First-principles data

grattarolaite (Fe<sub>3</sub>PO<sub>7</sub>), -2.4% equibiaxial strain in (0001)
functional: PET-OMat-S (machine-learned potential)
remark: not the ground state
E<sub>strain</sub>: 7.330 meV per atom
mean biaxial stress (tension positive): -4.006 GPa

monoclinic AgW<sub>3</sub> in P2/m, uniaxial strain ε = -2% along [010]
functional: EAM (force field)
E<sub>strain</sub>: 6.468 meV per atom
uniaxial stress σ (positive in tension): -6.128 GPa

Mn3CoSi4 in R3, -1% uniaxial strain along [0001]
functional: PET-OMat-S (machine-learned potential)
E<sub>strain</sub>: 1.207 meV per atom
uniaxial stress σ (positive in tension): -3.345 GPa

orthorhombic Sn<sub>2</sub>Ag<sub>5</sub>Zr in Pmm2, +1% equibiaxial strain in (100)
functional: PET-OMAD-S (machine-learned potential)
remark: doubtful: it relaxed to a cell whose proportions differ from the given one's by over 8%
E<sub>strain</sub>: 1.647 meV per atom
mean biaxial stress (tension positive): 1.369 GPa